Compound  Case  Functional  Remark  Result
amorphous HfO<sub>2</sub> surface bearing 6.7 OH groups per nm²  reaction O-[C3H9Si]* + MoO2Cl2 → O-MoOCl2(O[C3H9Si])* at a full inhibitor layer of (dimethylamino)trimethylsilane (bound by SiMe3(NMe2) + H* → SiC3H9* + C2H7N; 2.5 per nm²), less one molecule per cell,, slab cell with a surface area of 1.19 nm²  HSE06-D3(BJ)//r2SCAN+rVV10  not checked against measurements; one patch of a glass that a learned potential made  transition-state energy (relative to the separated reactants) 0.50 eV; activation barrier (from the adsorbed state) 2.24 eV; reaction energy (from the separated reactants to the adsorbed products) -1.56 eV
amorphous SiO<sub>2</sub> surface bearing 4.1 OH groups per nm²  reaction Ru(acac)2(CO)2 → Ru(acac)2(CO)* + CO (Ru(acac)2(CO)2 = bis(acetylacetonato)dicarbonylruthenium) at a full inhibitor layer of bis(dimethylamino)dimethylsilane (bound by SiMe2(NMe2)2 + H* → SiC4H12N* + C2H7N; 2.1 per nm²), slab cell with a surface area of 1.45 nm²  optB88-vdW//r2SCAN+rVV10  not checked against measurements; one patch of a glass that a learned potential made; the slab has a lower form  transition-state energy (relative to the separated reactants) 1.23 eV; activation barrier (from the adsorbed state) 2.33 eV; shift of the transition-state energy by the inhibitor (inhibited less uninhibited surface, each at its best site) 0.77 eV; reaction energy (from the separated reactants to the adsorbed products) 0.99 eV; reaction energy (from the separated reactants to the separated products) 1.01 eV
bare TiN(100) slab  reaction Mo(NtBu)2(NMe2)2 → Mo(NtBu)2(NMe2)* + NMe2* (Mo(NtBu)2(NMe2)2 = bis(tert-butylimido)bis(dimethylamido)molybdenum) at a full inhibitor layer of ethanol (bound by EtOH → C2H5O* + ½ H2; 6.7 per nm²), less one molecule per cell,, slab cell with a surface area of 1.78 nm²  optB88-vdW//r2SCAN+rVV10  not checked against measurements  transition-state energy (relative to the separated reactants) 1.07 eV; activation barrier (from the adsorbed state) 1.99 eV; shift of the transition-state energy by the inhibitor (inhibited less uninhibited surface, each at its best site) 3.69 eV
clean W(110)  reaction [S]* + Ta(NMe2)5 → NMe2* + [S]Ta(NMe2)4 (Ta(NMe2)5 = pentakis(dimethylamido)tantalum) at a full inhibitor layer of butanethiol (bound by BuSH → C4H9* + S* + ½ H2; 2.7 per nm²), slab cell with a surface area of 1.48 nm²  optB88-vdW//r2SCAN+rVV10  not checked against measurements  transition-state energy (relative to the separated reactants) 1.30 eV; activation barrier (from the adsorbed state) 2.46 eV; reaction energy (from the separated reactants to the separated products) 2.99 eV